Computed values

B2NAs (P3m1)
functional: PET-OMat-S (machine-learned potential)
bulk modulus K: 172 GPa

tetragonal NiBa₂Cl₄I₂ (I4/mmm)
functional: SCAN
maximum spin magnetic moment on a single atom: 1.540 μ_B

CrMoN2 (P-3m1)
functional: MACE-MPA-0 (machine-learned potential)
elastic stiffness coefficient c44: 196.8 GPa
Hill-averaged Poisson ratio: 0.298
longitudinal acoustic velocity (polycrystalline average): 9.188 km/s
isotropic aggregate V_S: 4.927 km/s
Debye temperature derived from elastic moduli: 780.0 K

YSc (P-6m2), +2.4% biaxial strain in the (0001) plane
functional: DFT-PBE
average volume per atom: 29.8 A^3/atom

TiVO4 (C2/c)
functional: PET-OMat-S (machine-learned potential)
average volume per atom: 10.5 A^3/atom

triclinic Ge₂Sb₂Te₅ (P-1), P-1 order with 50% unlike pairs
functional: r2SCAN+rVV10
remark: doubtful: it includes the strain energy of another functional's geometry
energy relative to the Cm ordering: -3.574 meV atom⁻¹

rhombohedral W₃MoS₈ (R3m), -0.75% biaxial strain in the (0001) plane
functional: DFT (LDA)
average volume per atom: 16.6 A^3/atom

trigonal SiGe (P3m1)
functional: PET-OMAD-S (machine-learned potential)
average volume per atom: 21.2 A^3/atom